Simulation summary

Within LAK, AgSnCl3 (0001) [R-3] (slab thickness = 12.0 Å) is found to have a conduction band minimum below the vacuum level of 3.48 eV.
Within DFT (LDA), the (110) surface of Sc5RhIn4 [P4/mmm] (8.9 Å film) (remark: doubtful) is found to have a density of states N(E) averaged over approximately EF ± 0.2 eV of 0.914 states/eV per atom.
Within HISS, the (110) surface of MnBiO4 [I41/amd] (10.2 Å film) is found to have a largest single-site spin moment (m_max) of 2.265 Bohr magnetons.
Within HSEsol, the (0001) surface of NbRu3 [P63/mmc] (8.7 Å film) (remark: doubtful: the k-mesh, or the interpolation on it, may be too coarse) is found to have an electron work function of 4.54 eV.